Q: What does r²SCAN+rVV10 give for the reaction NMe2* → MeN=CH2* + H* (ligand's decomposition on a metal; following HNMe2 → NMe2* + H) on uncovered W(110) surface (1.13 nm² cell)?
A: The forward reaction barrier, Ea,fwd is 0.50 eV and the reverse reaction barrier is 1.49 eV.

Q: What does r²SCAN on r²SCAN+rVV10 geometries give for the reaction La-O + H2O → La-OH + H-O of one molecule with one La-O bond in La2O3 in the amorphous state (at one 2.45 Å bond picked for a low transition state, with the attacked La bonded to 6 O, and the leaving O to 4 La at angles of 91°, 102° and 152° to the bond) (remark: barely checked against measurements; a learned potential made the glass; other bonds change too; probably about 0.2 eV too low, to judge by coupled cluster on molecules; the search is unsure in glasses with a metal; next to no barrier is left with zero-point energy; the attacked bond doesn't fully break)?
A: The activation energy Ea from the lowest-energy pre-reaction state at the bond is 0.04 eV.

Q: What does r²SCAN+rVV10 give for the reaction In-O + NH3 → In-NH2 + H-O of one molecule with one In-O bond in InGaZnO4 in the amorphous state (at one 2.09 Å bond picked for a low transition state, with the attacked In bonded to 5 O, and the leaving O to 1 Zn and 2 In at angles of 93° and 132° to the bond) (remark: barely checked against measurements; a learned potential made the glass; other bonds change too; probably about 0.2 eV too low, to judge by coupled cluster on molecules; the search is unsure in glasses with a metal; a higher saddle may lie on the way)?
A: The activation energy Ea from the lowest-energy pre-reaction state at the bond is 0.74 eV.

Q: What does HSE06-D3(BJ)//r²SCAN+rVV10 with a ωB97M-V cluster correction give for the etch step (*Ge)2(*GeF)GeF + NH3(g) → (*Ge)2(*GeF)Ge(NH2) + HF(g) (NH3 replacing F) on (2×1)-reconstructed Ge(100) surface with each dimer atom capped by a single F (1.28 nm² cell) (remark: r2SCAN+rVV10 missed its lab check on barriers; a lower path may exist)?
A: The energy barrier from the adsorbed reactants to the transition state is 0.38 eV, the ΔE‡ measured from the separated reactants is -0.36 eV, the reverse barrier from an intermediate is 0.15 eV and the overall energy barrier (largest increase from any state to a subsequent one, including desorption) is 0.96 eV.

Task: estimate the r²SCAN+rVV10 result for the reaction O-H* + WF6 → O-WF5* + HF (first ligand exchange) on hydroxylated monoclinic ZrO2(001), with 7.5 bridging OH per nm² (1.07 nm² cell) (remark: this method missed its lab check on barriers).
Answer: Ea (from the adsorbed state) 0.92 eV, E(TS) − E(separated reactants) -0.65 eV, ΔE‡_rev (adsorbed products → TS) 1.41 eV and overall energy barrier including desorption (largest rise from any state to a subsequent one) 0.92 eV

Task: estimate the rev-vdW-DF2//r²SCAN+rVV10 result for the reaction N2(g) → N2* (addition to dangling bonds; one N atom bonds to each site) at the two atoms of one dimer (bare Si and bare Si) on 3C-SiC(001) (2×1), H-covered apart from the site (1.52 nm² cell) (remark: r2SCAN+rVV10 missed its lab check on barriers; no saddle was found).
Answer: activation barrier from the adsorbed state 0.69 eV and maximum uphill energy along the reaction pathway, from any state to any later one 0.69 eV

Q: What does HSE06-D3(BJ)//r²SCAN+rVV10 give for the ligand transfer Cl* + BBr3 → Br* + BClBr2, which hands Br to a top Cu atom (originally bonded to 3 Cl) on CuCl(110) (1.60 nm² cell) (remark: r2SCAN+rVV10 missed its lab check on barriers; the whole slab distorted, so it may not be the real surface)?
A: The intrinsic activation energy (relative to the adsorbed reactant) is 0.74 eV, the energy of the TS referenced to the separated reactants is 0.03 eV and the reverse barrier from an intermediate is 0.11 eV.

Q: What does HSE06-D3(BJ)//r²SCAN+rVV10 with a ωB97M-V cluster correction give for the reaction SiH3Cl(g) → SiH2Cl* + H* (dissociative adsorption) at the two atoms of the upper terrace's last dimer (bare Si and bare Si) on otherwise H-terminated Si(001)-(2×1) with rebonded SB steps (4.73 nm² cell) (remark: r2SCAN+rVV10 missed its lab check on barriers)?
A: The activation barrier from the adsorbed state is 0.32 eV, the apparent barrier referenced to separated reactants is -0.06 eV, the reverse reaction barrier is 2.32 eV and the maximum uphill energy along the reaction pathway, from any state to any later one is 0.32 eV.

Task: estimate the RPBE//r²SCAN+rVV10 result for the reaction Y-O-H* + Sn(NMe2)4 → Y-O-Sn(NMe2)3* + HNMe2 (next cycle's ligand exchange; following O-H* + YCp3 → O-Y(C5H5)2* + CpH and then O-Y(C5H5)2* + H2O → O-Y(C5H5)(OH)* + CpH and then O-Y(C5H5)(OH)* + H2O → O-Y(OH)2* + CpH; the grafted Y is bonded to three O and one OH of the surface) on (101)-oriented alpha-cristobalite SiO2 with a silanol number of 4.9 OH/nm2 (all single silanols) (1.63 nm² cell) (remark: r2SCAN+rVV10 missed its lab check on barriers; a barrierless path may exist; a surface group had already gained or lost an atom, unlike in the equation; the starting fragment isn't quite the equation's).
Answer: Ea (from the adsorbed state) 0.36 eV, E(TS) − E(separated reactants) 0.31 eV, ΔE‡_rev (adsorbed products → TS) 0.25 eV and overall energy barrier including desorption (largest rise from any state to a subsequent one) 0.36 eV

Task: estimate the ωB97M-V//r²SCAN+rVV10 result for the ligand transfer F* + SOCl2 → Cl* + SOFCl, which hands Cl to the added Zr atom (originally bonded to 6 F) on β-ZrF4(100) plus one ZrF4 formula unit (1.54 nm² cell) (remark: r2SCAN+rVV10 missed its lab check on barriers; a higher saddle may lie on the way; the barrier may be largely the molecule's release from another site).
Answer: intrinsic activation energy (relative to the adsorbed reactant) 1.38 eV, energy of the TS referenced to the separated reactants 0.27 eV, barrier for the reverse step, starting from the adsorbed products 0.51 eV and overall barrier including desorption (largest rise from any state to a later one) 1.38 eV

Q: What does RPBE//r²SCAN+rVV10 give for the etch step (*GeH)(*Si)2Si(OH) + HCl(g) → (*GeH)(*Si)SiCl(OH) + *SiH (HCl breaking the Si-Si back bond) on Si0.5Ge0.5(100), OH-terminated Si and H-terminated Ge in each dimer, on alternate sides of the row (at a site where one Si atom starts bonded to O at 1.66, Si at 2.35, Si at 2.37, Ge at 2.47 Å, 1.22 nm² cell) (remark: r2SCAN+rVV10 missed its lab check on barriers; a lower path may exist; one random arrangement of the alloy)?
A: The intrinsic activation energy (relative to the adsorbed reactant) is 1.79 eV, the energy of the TS referenced to the separated reactants is 1.66 eV and the Ea,rev is 1.72 eV.

Q: What does rev-vdW-DF2//r²SCAN+rVV10 give for the reaction Cl* + H* → HCl(g) (recombinative desorption) at an adatom and the nearest rest atom (N-H and In-Cl) on otherwise H-capped (2×2) InN(0001) bearing adatoms of nitrogen (1.30 nm² cell) (remark: r2SCAN+rVV10 missed its lab check on barriers; a structure isn't fully relaxed; no saddle was found)?
A: The forward reaction barrier, Ea,fwd is 3.86 eV.

Q: What does HSE06-D3(BJ)//r²SCAN+rVV10 give for the reaction N-AlCl2* + NH3 + NH3 → N-AlCl(NH2)* + NH3·HCl (co-reactant's ligand exchange; following N-H* + AlCl3 → N-AlCl2* + HCl; the grafted Al is bonded to one N and two NH2 of the surface) on AlN(10-10) slab whose top Al atoms each carry one NH2 and whose top N atoms each carry one H (0.93 nm² cell) (remark: r2SCAN+rVV10 missed its lab check on barriers)?
A: The Ea (from the adsorbed state) is 0.94 eV, the E(TS) − E(separated reactants) is -0.02 eV and the reverse barrier from an intermediate is 0.83 eV.

Task: estimate the RPBE//r²SCAN+rVV10 result for the etch step *AuF + *F → AuF2(g) (the Au is an adatom, and takes F from the terrace) on (111) surface of gold carrying 0.9 F per nm² on the terrace (1.16 nm² cell) (remark: not checked against measurements).
Answer: ΔE‡ 0.26 eV and barrier for the reverse step, starting from the adsorbed products 0.72 eV

Q: What does rev-vdW-DF2//r²SCAN+rVV10 give for the etch step *Hf + *OH + HF(g) + NH3(g) → *Hf-F + H2O(g) + NH3(g) (HF turning OH into H2O, with NH3 as the proton's relay) on hydroxylated monoclinic HfO2(001) surface bearing 7.6 bridging OH/nm² (1.06 nm² cell) (remark: not checked against measurements; a barrierless path may exist; a higher saddle may lie on the way; the saddle covers only a later part of the step)?
A: The activation energy from the initial state is 0.34 eV and the energy of the TS referenced to the separated reactants is -1.48 eV.

Task: estimate the r²SCAN+rVV10 result for the reaction O-H* + GeBr4 → O-GeBr3* + HBr (first ligand exchange) on hydroxylated α-Al2O3(0001) with 15.3 bridging OH per nm² (1.37 nm² cell) (remark: this method missed its lab check on barriers; a lower path may exist; the saddle covers only part of the step).
Answer: Ea (from the adsorbed state) 0.74 eV, E(TS) − E(separated reactants) 0.19 eV and overall energy barrier including desorption (largest rise from any state to a subsequent one) 0.88 eV

Task: estimate the HSE06-D3(BJ)//r²SCAN+rVV10 result for the reaction N-SiH2Me* + NH3 → N-SiHMe(NH2)* + H2 (co-reactant's ligand exchange; following N-H* + SiH3Me → N-SiH2Me* + H2; the grafted Si is bonded to one NH of the surface) on NH2/NH-terminated β-Si3N4(0001) (6.0 and 6.0 nm⁻², respectively) (1.50 nm² cell) (remark: r2SCAN+rVV10 missed its lab check on barriers).
Answer: Ea (from the adsorbed state) 1.61 eV, E(TS) − E(separated reactants) 1.30 eV, ΔE‡_rev (adsorbed products → TS) 1.76 eV and overall energy barrier including desorption (largest rise from any state to a subsequent one) 1.61 eV

Task: estimate the r²SCAN+rVV10 result for the etch step *RuO + *O → RuO2(g) (the Ru is an adatom, and takes O from the terrace) on Ru(10-10) with 9.8 O per nm² on its terrace (0.92 nm² cell) (remark: not checked against measurements; another form of the site takes a further ligand with no barrier; r2SCAN+rVV10's magnetism here may be an artefact).
Answer: ΔE‡ 0.29 eV and barrier for the reverse step, starting from the adsorbed products 0.28 eV

Q: What does rev-vdW-DF2//r²SCAN+rVV10 give for the reaction CCl4(g) → CCl3* + Cl* (dissociative adsorption; CCl3 goes to the P atom and Cl to the In atom) at the two atoms of one dimer (bare In and bare P) on InP (001) (clean, 2x4 mixed-dimer reconstruction) (2.77 nm² cell) (remark: r2SCAN+rVV10 missed its lab check on barriers)?
A: The activation barrier from the adsorbed state is 0.32 eV, the apparent barrier referenced to separated reactants is -0.06 eV, the reverse reaction barrier is 2.11 eV and the maximum uphill energy along the reaction pathway, from any state to any later one is 0.32 eV.

Task: estimate the r²SCAN+rVV10 result for the reaction Si-O + NH3 → Si-NH2 + H-O of one molecule with one Si-O bond in ZrSiO4 in the amorphous state (at one 1.64 Å bond picked as typical, with the attacked Si bonded to 4 O, and the leaving O to 2 Si at an angle of 120° to the bond) (remark: barely checked against measurements; a learned potential made the glass; other bonds change too; probably about 0.2 eV too low, to judge by coupled cluster on molecules; the search is unsure in glasses with a metal; the highest of 2 saddles; includes the molecule's move from another atom, where it may react more easily).
Answer: activation energy Ea from the lowest-energy pre-reaction state at the bond 2.58 eV

Task: estimate the HSE06-D3(BJ)//r²SCAN+rVV10 result for the reaction SH* → S* + H* (decomposition of an adsorbed fragment; the group's H moves to a surface Sb atom that is three or more bonds from its site, and its S atom bonds to a surface Sb atom that is bonded to its site) at two bonded surface atoms (Ga-SH and Sb-H) on otherwise clean GaSb(110) (1.58 nm² cell) (remark: r2SCAN+rVV10 missed its lab check on barriers).
Answer: forward reaction barrier, Ea,fwd 1.97 eV and reverse reaction barrier 0.11 eV

Task: estimate the r²SCAN+rVV10 result for the ligand transfer F* + SiCl2(CH3)2 → Cl* + SiFCl(CH3)2, which hands Cl to a top Ga atom (originally bonded to 3 N and 3 F) on F-covered GaN(0001) having three F atoms for each four uppermost Ga (1.40 nm² cell) (remark: this method missed its lab check on barriers; a higher saddle may lie on the way; other bonds change too; the polar slab has an unscreened field).
Answer: intrinsic activation energy (relative to the adsorbed reactant) 0.44 eV, energy of the TS referenced to the separated reactants -0.98 eV, barrier for the reverse step, starting from the adsorbed products 1.17 eV and overall barrier including desorption (largest rise from any state to a later one) 1.33 eV

Q: What does r²SCAN+rVV10 give for the reaction O-H* + O-Hf(NMe2)3* → (O)2Hf(NMe2)2* + HNMe2 (later ligand exchange; following O-H* + Hf(NMe2)4 → O-Hf(NMe2)3* + HNMe2; the grafted Hf is bonded to one O and one OH of the surface) on amorphous Ta2O5 surface bearing 4.7 OH groups per nm² (1.27 nm² cell) (remark: this method missed its lab check on barriers; one patch of a glass that a learned potential made; the starting surface has a lower form)?
A: The activation energy from the start of the reaction path is 0.79 eV and the ΔE‡_rev (adsorbed products) is 1.22 eV.

Task: estimate the HSE06-D3(BJ)//r²SCAN+rVV10 result for the ligand transfer Cl* + Hacac → acac* + HCl, which hands acac to a top Zn atom (originally bonded to 4 Cl) on δ-ZnCl2(100) surface (1.82 nm² cell) (remark: r2SCAN+rVV10 missed its lab check on barriers; a lower path may exist).
Answer: intrinsic activation energy (relative to the adsorbed reactant) 1.57 eV, energy of the TS referenced to the separated reactants 0.86 eV and barrier for the reverse step, starting from the adsorbed products 0.27 eV

Q: What does r²SCAN+rVV10 give for the reaction Al (second layer) + Ge (top layer) → Al (top layer) + Ge (second layer) (direct exchange between the top two layers; the two bonded atoms swap places directly, with no adatom or vacancy to help) on clean Ge-terminated Si(001)-(2×1) (2.36 nm² cell) (remark: not checked against measurements; the reference surface relaxed to a lower form)?
A: The forward reaction barrier, Ea,fwd is 1.20 eV.

Q: What does rev-vdW-DF2//r²SCAN+rVV10 give for the reaction AlMe* → Al* + Me* (further dissociation; following AlMe3 → AlMe2* + Me* and then AlMe2* → AlMe* + Me*; the grafted Al is bonded to three Cu of the surface) on uncovered Cu(111) surface (0.88 nm² cell) (remark: not checked against measurements)?
A: The forward reaction barrier, Ea,fwd is 1.49 eV and the reverse reaction barrier is 0.13 eV.

Task: estimate the rev-vdW-DF2//r²SCAN+rVV10 result for the ligand transfer F* + BFCl2 → Cl* + BF2Cl, which hands Cl to a top Zn atom (originally bonded to 4 F and 1 O) on F-terminated wurtzite ZnO(10-10) with 11.9 F/nm² (1.34 nm² cell) (remark: r2SCAN+rVV10 missed its lab check on barriers; a barrierless path may exist; the surface is metastable, as it has a lower form).
Answer: intrinsic activation energy (relative to the adsorbed reactant) 0.02 eV, energy of the TS referenced to the separated reactants -0.84 eV, barrier for the reverse step, starting from the adsorbed products 0.99 eV and overall barrier including desorption (largest rise from any state to a later one) 0.72 eV

Q: What does r²SCAN on r²SCAN+rVV10 geometries give for the reaction Si-H + H2S → Si-SH + H2 of one molecule with one Si-H bond in hydrogenated amorphous silicon, with 10% H (modelled as H12Si108) (mean over 3 typical bonds) (remark: barely checked against measurements; a learned potential made the glass; probably about 0.2 eV too low, to judge by coupled cluster on molecules; at some sites it includes the molecule's move from another atom, where it may react more easily)?
A: The activation energy Ea from the lowest-energy pre-reaction state at the bond is 1.40 eV.

Q: What does RPBE//r²SCAN+rVV10 give for the etch step SF6(g) → F (on 2 Ta) + 4 F (each on 3 Ta) + SF (on 4 Ta) (SF6 breaking its S-F bond) on bare tantalum (110) facet (1.23 nm² cell) (remark: not checked against measurements)?
A: The intrinsic activation energy (relative to the adsorbed reactant) is 0.27 eV, the energy of the TS referenced to the separated reactants is 0.38 eV, the Ea,rev is 14.13 eV and the effective activation energy Ea,eff (largest uphill climb from any state to a later one) is 0.38 eV.

Task: estimate the RPBE//r²SCAN+rVV10 result for the reaction Si2H6(g) → Si2H5* + H* (dissociative adsorption; Si2H5 goes to the P atom and H to the Ge atom) at the two atoms of one dimer (bare Ge and bare P) on clean Ge(001)-2x1 (2.56 nm² cell) (remark: r2SCAN+rVV10 missed its lab check on barriers).
Answer: activation barrier from the adsorbed state 0.48 eV, apparent barrier referenced to separated reactants 0.59 eV, reverse reaction barrier 1.20 eV and maximum uphill energy along the reaction pathway, from any state to any later one 0.59 eV

Task: estimate the r²SCAN+rVV10 result for the reaction ZnEt2 → ZnEt* + Et* (dissociative adsorption) on uncovered Pd(111) surface (1.05 nm² cell) (remark: this method missed its lab check on barriers; no saddle was found; r2SCAN+rVV10's magnetism here may be an artefact).
Answer: activation energy from the start of the reaction path 0.00 eV

Q: What does r²SCAN+rVV10 give for the reaction O-Ti(OMe)3* + H2O → O-Ti(OH)(OMe)2* + MeOH (co-reactant's ligand exchange; following O-H* + Ti(OMe)4 → O-Ti(OMe)3* + MeOH; the grafted Ti is bonded to one O and one OH of the surface) on hydroxylated anatase TiO2(001) surface with a terminal OH density of 4.7 nm⁻² (1.28 nm² cell) (remark: this method missed its lab check on barriers; a higher saddle may lie on the way; the barrier may be largely the molecule's release from another site; the saddle covers only a later part of the step)?
A: The activation barrier from the adsorbed state is 0.84 eV, the apparent barrier referenced to separated reactants is 0.02 eV and the overall energy barrier including desorption (largest rise from any state to a later one) is 1.44 eV.